At the r2SCAN meta-GGA level, monoclinic Ca5Pt2Sn5 (C2/m, No. 12) shows a Drude plasma energy ħΩ_p of 3.35 eV, a Fermi-surface rms average of v_F of 4.61 ×10⁵ m/s, a ρ·λ of 22.2 ×10⁻¹⁶ Ω m², a ħω_p,min of 2.92 eV, a maximum plasma frequency of 3.84 eV and a product of bulk resistivity and mean free path (ρ_0λ) along the optimal axis of 17.3 ×10⁻¹⁶ Ω m².
According to r2SCAN meta-GGA, monoclinic AgAlCu (P21/m, No. 11) has a V_zz at the Al nucleus of 0.90 ×10²¹ V/m², an asymmetry parameter of the electric field gradient at Al of 0.03, a modulus of the aluminum nuclear quadrupole coupling e²Qq/h of 3.19 MHz and an Al NQR frequency ν_NQR (highest line) of 0.957 MHz.
At the r2SCAN meta-GGA level, hexagonal AgBCaNi3 (P6/mmm, No. 191) shows an ε_2^inter(3 eV) of 9.9 and an ε_2^inter(5 eV) of 5.4.
According to HSE06 hybrid DFT, triclinic C32H26N2O2S4 (P-1, No. 2) has a calculated E_g of 1.32 eV.
At the r2SCAN+U level, cubic CoN6O12Tl3 (Fm-3, No. 202) shows a V_zz at the Co nucleus of 0.00 ×10²¹ V/m², a V_zz at the N nucleus of -7.91 ×10²¹ V/m², an asymmetry parameter of the electric field gradient at N of 0.26, a modulus of the nitrogen nuclear quadrupole coupling e²Qq/h of 3.91 MHz, a N NQR frequency ν_NQR (highest line) of 3.18 MHz and a V_zz at the O nucleus of -20.6 ×10²¹ V/m².
According to r2SCAN meta-GGA, tetragonal PdRu3Y4 (P4/mmm, No. 123) has a mean net atomic charge of Y from Bader analysis of 1.54 e, a mean net atomic charge of Ru from Bader analysis of -1.58 e and a mean net atomic charge of Pd from Bader analysis of -1.39 e.
At the r2SCAN meta-GGA level, tetragonal CaMgSr4 (P4/mmm, No. 123) shows a mean net atomic charge of Sr from Bader analysis of 0.69 e, a mean net atomic charge of Ca from Bader analysis of -1.03 e and a mean net atomic charge of Mg from Bader analysis of -1.74 e.
According to r2SCAN+rVV10 shifted to the HSE06 gap, monoclinic C13H16N2O9 (P21, No. 4) has an E_onset (direct absorption, α = 1/μm) of 4.77 eV, a calculated optical absorption onset relative to E_g of 0.00 eV, an E_onset (direct absorption, α = 10/μm) of 4.77 eV, a direct optical absorption coefficient α at λ = 589 nm of 0.00 per μm and a photovoltaic efficiency limit of a 0.5 μm film from direct optical transitions of 0.0 %.
According to r2SCAN meta-GGA, tetragonal BaPPd2Sb (I4/mmm, No. 139) has a Ba 5d partial density of states at the Fermi level per eV per Ba atom of 0.25, a Pd 4d partial density of states at the Fermi level per eV per Pd atom of 0.27, a Sb 5s partial density of states at the Fermi level per eV per Sb atom of 0.011, a Sb 5p partial density of states at the Fermi level per eV per Sb atom of 0.45 and a P 3p partial density of states at the Fermi level per eV per P atom of 0.41.
At the r2SCAN meta-GGA level, tetragonal Mg6SnZn (P4/mmm, No. 123) shows an average volume per atom of 21.0 A^3/atom.
At the r2SCAN meta-GGA level, monoclinic BaC2CaO6 (P21/m, No. 11) shows a mean net atomic charge of Ba from Bader analysis of 1.68 e, a mean net atomic charge of Ca from Bader analysis of 1.66 e, a mean net atomic charge of C from Bader analysis of 2.35 e and a mean net atomic charge of O from Bader analysis of -1.34 e.
At the r2SCAN meta-GGA level, Mg5Pd4Cu (P4/mmm) shows a hyperbolic bandwidth of 0.00 eV and a mean interband ε″ (800–2500 nm) of 26.
According to r2SCAN+rVV10, triclinic AlSe6Sn4 (P1, No. 1) has an enthalpy of formation of -0.49 eV per atom.
According to r2SCAN+rVV10, monoclinic LaTe6Y5 (C2/m, No. 12) has an average volume per atom of 29.7 A^3/atom.
According to r2SCAN+rVV10 shifted to the HSE06 gap, monoclinic Cl6In3KTl2 (C2/m, No. 12) has a n(0) of 2.10, an ε_inf of 4.40, a refractive index at a wavelength of 589 nm of 2.23, a zero-frequency electronic birefringence Δn(0) of 0.008, a birefringence value (Δn) at λ = 589 nm of 0.014 and an Abbe number (ν_d) of 9.7.
At the r2SCAN meta-GGA level, monoclinic Bi2IrO6Sr (P21/c, No. 14) shows an electron DOS mass m_de of 9.7 m0, a conduction-band effective DOS at room temperature of 7.6e+20 cm^-3, an E(next same-spin CB) − E(lowest CB) of 0.00 eV, an effective mass of a hole (m*_h) of 2.7 m0, a hole DOS mass m_dh of 3.5 m0 and a 300 K effective density of valence-band states N_V of 1.7e+20 cm^-3.
According to r2SCAN+U, triclinic FeMnO6Ti2 (P1, No. 1) has an elastic stiffness C24 of 9.2 GPa, an elastic stiffness C25 of -1.3 GPa, an elastic stiffness C26 of 0.6 GPa, an elastic stiffness C34 of 0.7 GPa, an elastic stiffness C35 of -9.2 GPa and an elastic stiffness C36 of 0.3 GPa.
At the r2SCAN + spin-orbit coupling level, CsRb2AsF6 (P21/c) shows a spin-splitting energy ΔE (VB) of 0.00 meV, an α (VB spin splitting) of 0.00 eV Å, a conduction-electron spin splitting of 0.00 meV and a spin-splitting parameter α of the conduction band of 0.00 eV Å.
At the r2SCAN meta-GGA level, CdZn3O4 (Pmn21) shows a V_zz at the Cd nucleus of 2.04 ×10²¹ V/m² and an asymmetry parameter of the electric field gradient at Cd of 0.26.
According to r2SCAN meta-GGA, orthorhombic GaGd (Cmcm, No. 63) has an ε_2^inter(0.5 eV) of 21, an ε_2^inter(0.75 eV) of 18, an ε_2^inter(1 eV) of 17, an ε_2^inter(1.25 eV) of 17, an ε_2^inter(1.5 eV) of 18 and an ε_2^inter(2 eV) of 13.
According to r2SCAN meta-GGA, rhombohedral AgBa3Pd2 (R-3c, No. 167) has an unscreened Drude plasma energy of 3.21 eV, a minimum Drude plasma frequency over polarization directions of 2.22 eV, a position of the lowest plasmon resonance of 7.20 eV, a localized surface plasmon resonance quality factor −ε_1/ε_2 at 633 nm of 0.16, an absorptance averaged over the solar spectrum in the opaque limit of 54 % and a VLT (10 nm film) of 49 %.
According to r2SCAN meta-GGA, monoclinic Cr2MnSSe3 (Cm, No. 8) has a Pugh ratio (K/G) of 1.71, a longitudinal elastic wave velocity (v_l) of 4.72 km/s, a transverse speed of sound of 2.71 km/s, an average elastic wave velocity v_m of 3.01 km/s, a characteristic Debye temperature Θ of 331 K and an amorphous limit of the lattice thermal conductivity of 0.77 W/(m·K).
At the r2SCAN meta-GGA level, monoclinic Mg5S6Sc (C2/m, No. 12) shows an enthalpy of formation of -1.67 eV per atom.
According to r2SCAN meta-GGA, cubic Ag16Al7Y6 (Fm-3m, No. 225) has a Drude plasma energy ħΩ_p of 2.00 eV, a Fermi-surface rms average of v_F of 2.77 ×10⁵ m/s and a ρ·λ of 37.9 ×10⁻¹⁶ Ω m².